Computed values

gaseous Ta(NtBu)(NH2)3, name: triamido(tert-butylimido)tantalum; ωB97X-D3(BJ); shortest Ta–N bond length (central atom to ligand) 1.764 Å; longest Ta(center)–N(ligand) distance 2.006 Å; minimum bond angle θ(N–Ta–N) 108 °; θ_max(N–Ta–N) 111 °
a parallel bilayer of MoSe2 in AbA AbA stacking, under a vertical pressure of 4 GPa, sites lettered from the bottom, anions in capitals; rev-vdW-DF2 (remark: not checked against measurements; sensitive to the choice of valence shells); ΔH relative to AbA BcB 217.95 meV per unit cell; interlayer gap Δz between the interfacial atomic planes 3.410 Å
non-crystalline Al2SiO5, reaction Al-O + HF → Al-F + H-O of one molecule with one Al-O bond, at one 1.72 Å bond picked for a low transition state, with the attacked Al bonded to 4 O, and the leaving O to 1 Si and 1 Al at an angle of 121° to the bond; r2SCAN+rVV10 (remark: a learned potential made the glass; the attacked bond doesn't fully break); ΔE_ZPE at the TS (vs. free gas + empty glass) 0.01 eV
diamond cubic silicon, C_Si–Sb_Si pair, charge 0, spin 1/2, about C3v symmetry, nucleus: Si with 1 C at 1.94 Å and 3 Si at 2.36 to 2.41 Å, 1.94 Å from the atom with the most spin, mean of 3 alike; DD-PBE0 on HSE06 geometries; atomic spin population (Voronoi partitioning) 0.014 electrons
anatase (titanium dioxide), V_Ti, charge -4, atom: O with 2 Ti at 1.81 to 1.83 Å, 2.0 Å from the defect; r²SCAN; net Bader charge on O in the ground state -1.01 e; Δq_Bader(O) relative to the pristine bulk 0.15 e
tetragonal BTO in #99, Ni_Ti, with the pure elements as reservoirs; r2SCAN with HSE06 band edges (remark: the perfect host is probably unstable at 0 K; not checked against measurements); defect formation energy at mid-gap 7.42 eV; favored charge state for the Fermi level at the gap center -2 e
regular Si-N bond near the interface of Si3N4 on the polar faces of GaN, 1.1 Å into the amorphous Si3N4 from interface 2, the N face, (000-1), of GaN against Si3N4, total charge 0, reaction: Si-N + H2O → Si-OH + H-N; RPBE (remark: one path at one site in one model; the bonds that change differ from those named; an end point may not be fully relaxed; may include a change elsewhere in the stack; more than one step, with one saddle converged; the path dips below its end; not checked against measurements); backward barrier 1.33 eV
ScNi2Ga in #225, r2SCAN structure; LAK + Boltzmann transport with a constant relaxation time (remark: the same calculation in r2SCAN missed its lab check on Hall coefficients for a constant mean free path); normal Hall coefficient at 295 K (low field, negative for n-type conduction) 1.09 ×10⁻¹⁰ m³/C
tungsten in #229, randomly placed interstitial C atoms, 12.0 per 100 lattice sites, atoms at rest, averaged over directions; LDA + Kubo-Greenwood on PBEsol geometries (remark: not checked against measurements; spin-orbit coupling, which is left out, would probably raise it); electrical resistivity in the T → 0 limit 61.7 micro-ohm cm; ρ_res/c (c = defect concentration) 5.1 μΩ cm per % of sites
bare NiAl(110), Ti atom (bonded to 4 F, and to Ni of the surface) of intact adsorbed TiF4, coverage 1.08 per nm²; r2SCAN ΔSCF on r2SCAN+rVV10 geometries (remark: not checked against measurements; less sure for a transition metal in a compound); XPS chemical shift of Ti 2p3/2 vs. Ti bonded to 4 F in TiF4(g) (adsorbate-free surface work function added) -6.76 eV; Ti 2p3/2 BE shift due to initial-state effects, relative to Ti with bonds to 4 F in TiF4 vapor, with the adsorbate-free surface's WF added -1.14 eV; core-hole relaxation component of the titanium 2p3/2 binding energy shift relative to Ti bonded to 4 F in an isolated TiF4 molecule, vacuum-aligned by adding the work function of the adsorbate-free slab -5.62 eV
free-OH-terminated a-SiO2 with 4.1 HCl/nm² adsorbed (rearranged structure), 1.45 nm² cell; HSE06//r2SCAN+rVV10 (remark: a rebuilt layer, which a real surface needn't reach; one patch of a glass that a learned potential made); vacuum level offset between the modified and unmodified surfaces (modified minus unmodified), referenced to the bulk-like region of the slab 0.22 eV
amorphous InGaZnO4 quenched at 270 K/ps, O atom (of a hydroxyl; neighbours Ga at 1.85 Å (which has 4 O), Zn at 1.99 Å (4 O); H at 0.975 Å; 0.98 Å from the defect) at an O vacancy holding two H (charge +2; as one H on metal and a hydroxyl; the missing O was bonded to 1 In, 1 Ga and 2 Zn; nearest metals Ga at 1.8 Å, In at 2.1 Å, Zn at 2.4 Å, Zn at 2.5 Å and In at 3.5 Å); LAK on r2SCAN geometries (remark: such values missed their lab check; a learned potential made the glass); NQCC C_Q for ¹⁷O -6.37 MHz; quadrupolar asymmetry parameter ηQ 0.43